Calculated properties

compound  system  method  remark  reaction energy (final less initial state) [eV]
an O vacancy near the interface of Al2O3 on As-terminated In0.5Ga0.5As(001)  1.8 Å into the amorphous Al2O3 from interface 1, the upper As-terminated (001) face of In0.5Ga0.5As against Al2O3, total charge +1, reaction: H in the O vacancy → the vacancy + H on a nearby anion  HISS  one path at one site in one model; an end point may not be fully relaxed; may include a change elsewhere in the stack; the path dips below its end; not checked against measurements  0.78